{"compound": "monoclinic CoAlSi", "space_group": "P2_1/m", "system": "3 GPa", "method": "GGA-PBEsol", "volume per atom [Å³ per atom]": 13.1}
{"compound": "orthorhombic PdB", "space_group": "Cmcm", "method": "vdW-DF-cx", "volume per atom [Å³ per atom]": 10.3}